DFT results

crystal & symmetry & case & theory & remark & result \\
\hline
initially bare Si(100), with buckled dimers (p(2×2)), then modified (added HF: 6.8 per nm²) & - & recoil ejection of SiF3 from the surface, kick along the outward normal to the group SiF3 as a whole, which has 1 Si-Si bond to the surface and whose Si lies 1.17 Å below the highest atom, 1.18 nm² cell at 0 K & PBEsol on r²SCAN geometries & the same calculation in r2SCAN missed its lab check on differences between elements' cohesive energies & ΔE for removal of neutral SiF3 to infinity (all atoms frozen) 3.19 eV \\
0.25 ML O(fcc)/Ir(111)-(2×2) & - & Cl atom (bonded to Al; one of 2 alike) of intact adsorbed AlCl3, coverage 0.98 × 10¹⁴ cm⁻² & r²SCAN ΔSCF on r²SCAN+rVV10 geometries & its lab check passed, but had no case like this & Cl 2p3/2 core-level binding energy relative to EF (calibrated against one experimental peak) 198.25 eV \\
IGZO & P2/m, #10 & platinum atom occupying a gallium lattice site (Pt_Ga), ordered-cation model, N↑ − N↓ equivalent to 1 μB at q = 0 and 0 μB at q = -1 & r²SCAN + one-dimensional multiphonon theory with HSE06 coupling & such values missed their lab check badly, and real capture can be far faster & electron capture cross section by direct multiphonon emission at 300 K for the defect in charge state 0 1.8e-17 cm² \\
a-Si3N4 with 4.3 NH2/nm² and 4.3 NH/nm² & - & reaction N-H* + Ru(PhEt)(Et-chd) → N-Ru(Et-chd)(PhEt·H)* (Ru(PhEt)(Et-chd) = (1-ethyl-1,4-cyclohexadiene)(ethylbenzene)ruthenium) at a full inhibitor layer of acetic acid (bound by AcOH + NH2* → C2H3O2* + NH3; 4.3 per nm²), cell footprint 1.16 nm² & optB88-vdW//r²SCAN+rVV10 & not checked against measurements; crowded by its periodic images; its edge-sharing tetrahedra may be unusually reactive; one patch of a glass that a learned potential made; the slab has a lower form & activation barrier from the adsorbed state 3.31 eV \\
clean GaP (110) facet & - & reaction Bi (adatom) + P (top layer) → Bi (top layer) + P (adatom) (an adatom's exchange into the top layer), cell cross-section 1.25 nm² parallel to the surface & transition-state theory on RPBE//r²SCAN+rVV10 & not checked against measurements; a lower path may exist & base-10 logarithm of the barrier-crossing rate constant in s⁻¹ at 400 °C -0.8; base-10 logarithm of the barrier-crossing rate constant in s⁻¹ at 550 °C 1.6; base-10 logarithm of the barrier-crossing rate constant in s⁻¹ at 700 °C 3.3 \\
the gas-phase silylation ScBr3 + SiH4 → Sc(SiH3)Br2 + HBr & - & - & r²SCAN-D4//ωB97X-D3(BJ) & not checked against measurements & heat of reaction ΔH at 298 K 226.9 kJ mol⁻¹ \\
β-gallium(III) oxide & C2/m, No. 12 & Tc dopant on a Ga site, Ga site with 4 O ligands, mean bond length 1.84 Å, net spin moment 1 μB when the charge is +3 and 2 μB when it is +2, metastable geometry at charge +2 & DFT (r2SCAN) & such energies were too low in their lab check & vertical photoluminescence energy for electron capture at charge +3 1.64 eV \\
niobium monocarbide & Fm-3m, #225 & Mo in solid solution, rich conditions defined by equilibrium with the elemental solids or by vacancy formation energies falling to zero, other intermetallic or compound phases disregarded & DFT (r2SCAN) & not checked against measurements; this route is in doubt & Nb-rich equilibrium activation enthalpy of interstitial diffusion, with its most stable site as the zero of energy 9.39 eV; C-rich equilibrium activation enthalpy of interstitial diffusion, with its most stable site as the zero of energy 9.45 eV \\
TiN(001)/m-HfO2(010)/TiN(001) stack with 3.7 extra O atoms per nm² & - & Ti atom (bonded to 5 N at 2.03 to 2.13 Å and 1 O at 2.14 Å; bonded to the added O; 2.2 Å into the electrode from the electrode's outer plane) at interstitial O (2.3 Å into the electrode from the electrode's outer plane) in a stack & LAK ΔSCF on r²SCAN geometries & atoms' shifts narrowly missed their lab check; one small model of the interface; includes a wider rearrangement of the stack; atoms move off their sites & Ti 2p3/2 core-level binding energy referenced to EF and calibrated against one experimental peak 455.09 eV; Ti 2p XPS peak shift on the binding-energy scale, measured from the mean position inside the defect-free electrode 0.25 eV \\
cubic Sc2O3 & Ia-3 & interstitial Si & G0W0 from r²SCAN + r²SCAN relaxation energies & a lower state may be missing; the host's gap may be too narrow; not converged with the cell's size; not checked against measurements & (+2/0) transition level above the valence band 4.88 eV \\
bare m-HfO2(-111) & - & band of the rock of CH3 bonded to Si (mixed with the antisymmetric Si-C stretch of CH3 bonded to Si; the 2nd highest in wavenumber of 3 such; 2 modes per cell) at the reacting site after the step SiMe3(NMe2) → SiMe3* + NMe2*, cell covering 1.3 square nanometres & r²SCAN+rVV10 & such values missed their lab check in r2SCAN+rVV10; the product may have lower forms & lowest harmonic frequency in the band 750 1/cm; harmonic frequency ω of the band's highest-frequency mode 755 1/cm \\
bare W(110) & - & W atom (in F5W; bonded to 5 F, and to 2 W of the surface) of the adsorbed product of the step WF6 → WF5* + F*, coverage 0.88 per nm² & r²SCAN+rVV10 & the product may have lower forms & shortest W-F bond distance 1.91 Å; longest W–F bond 2.00 Å; bond length from adsorbate W to surface W 2.65 Å; z − z(top heavy atom of the adsorbate-free surface) 2.1 Å \\
α-quartz silica & - & pair made of a lithium interstitial defect and a carbon atom occupying a silicon lattice site (Li_i–C_Si), charge state +1, C2 symmetry & RPBE at r²SCAN's lattice & - & mean C–O distance (defect C to 2 O neighbours) 1.377 Å \\
added Al atom in a-SrTiO3 & - & charge q = +3, EF − E_VBM = Eg/2, mean of the per-cell minimum-energy sites & HSE06 on r²SCAN geometries & not checked against measurements; a learned potential made the glass & E_sol vs. isolated Al atom -7.98 eV \\
nickel & Fm-3m, #225 & Cd solute atom at the (100) surface, surface: vicinal (9 -1 1) (no reconstruction), step-edge direction: [011], terrace width: 11.0 Å, coverage: 1 Cd per 7.3 Å of step, reference: Cd substituted for top-layer Ni at mid-terrace & r²SCAN+rVV10 on rescaled PBEsol geometries & not checked against measurements & site energy of the solute embedded in the step edge in place of one nickel atom -0.01 eV; site energy for substitution of a top-layer Ni atom at the foot of the step 0.74 eV; relative energy of the step-bound adatom configuration (additional Ni atom taken at the bulk energy per atom) -0.09 eV; terrace adatom site energy E_site (bulk reference for the extra host Ni atom) 0.23 eV \\
amorphous oxide of In and Ga in the atomic ratio 1:1 & - & Ga atom (bonded to 4 O; 3.56 Å from the defect) at an O vacancy holding one H (charge -1; as H on metal; the missing O was bonded to 3 In and 1 Ga; nearest metals Ga at 1.7 Å, In at 1.8 Å, In at 2.5 Å, Ga at 3.6 Å and Ga at 3.7 Å) & LAK on r²SCAN geometries & such values missed their lab check; a learned potential made the glass; metals trap two of the electrons, and in HSE06 such forms are almost never as stable as charge +1 & gallium-71 quadrupolar coupling C_Q 10.5 MHz \\
the aqueous equilibrium [Fe(C4H4O6)(H2O)4]⁺ ⇌ [Fe(C4H3O6)(H2O)3] + H2O + H⁺ & - & ligand, in any protonation state: L-tartrate & LC-ωPBE-D3(BJ)/SMD//B3LYP-D4 with no outer waters and a literature proton hydration energy & the same calculation in ωB97M-V/SMD missed its lab check; the method's mean absolute error on like measurements is 4.1 log units & dissociation constant (pKa, 25 °C) -0.4 \\
ordered Hf0.5Zr0.5O2 & Pc, #7 & pair made of a hydrogen interstitial defect and a magnesium atom occupying a hafnium lattice site (H_i–Mg_Hf), polar orthorhombic phase, Hf and Zr in alternate (001) planes, charge -1, C1 symmetry, local vibrational mode: the 2nd highest of 2, a bend or wag of H across its bond to O & DFT (r2SCAN) & - & mode kinetic energy fraction on the defect H 0.92 \\
magnesium oxide & - & vacancy on the magnesium sublattice (V_Mg), charge 0, spin 1, about D4h symmetry, nucleus: O with 6 Mg at 2.08 to 2.15 Å, 2.94 Å from the atom with the most spin, mean of 8 alike & PBEsol on HSE06 geometries & HSE06, which gave the structure, may spread the hole too far & Fermi contact hyperfine coupling a_iso of ¹⁷O -0.56 MHz; anisotropic part b of the ¹⁷O hyperfine interaction (A∥ = a_iso + 2b) -2.88 MHz; ¹⁷O NQCC -0.66 MHz; N↑ − N↓ in the atom's Voronoi cell 0.036 electrons \\
isolated Ti atom on a suspended pristine 1T-HfS2 monolayer & - & relaxed adsorption geometry & r²SCAN+rVV10 & - & atoms-in-molecules (AIM) charge on Ti 1.35 e; Hirshfeld-partitioned spin magnetization on Ti 1.40 Bohr magnetons; total magnetic moment 2 Bohr magnetons; shortest Ti-S distance 2.33 Å; shortest Ti-Hf distance 3.13 Å \\
gas-phase reaction HfEt(OMe)3 → Hf(OMe)3 + Et & - & - & PBE0-D3(BJ) & - & reactant Hf-C distance to the leaving group 2.224 Å; total WMBO to the leaving ligand 0.82; relaxed bond stiffness (inverse compliance) of the bond being cleaved 186 N/m; net charge on the dissociating ligand in the undissociated reactant from Bader analysis -0.56 e; De to unrelaxed fragments 343 kJ mol⁻¹ \\
electron-impact fragmentation of SiHI2 gas into the cation SiI2⁺ and the atomic anion H⁻ & - & - & B2GP-PLYP-D3(BJ)//ωB97X-D3(BJ) & not checked against measurements & thermodynamic threshold energy at 0 K 10.16 eV \\
4H-SiC & P63mc & O migration by the vacancy mechanism, path: the lowest for long-range travel within one plane, on C's site, paired with a vacancy of C, charge 0 & hybrid DFT (HSE06) & not checked against measurements & migration energy ΔEm 3.27 eV \\
the gas-phase dissociative electron attachment e⁻ + WF3(OH) → WF3⁻ + OH & - & - & B2GP-PLYP-D3(BJ)//ωB97X-D3(BJ) & not checked against measurements & thermodynamic threshold energy at 0 K 3.40 eV \\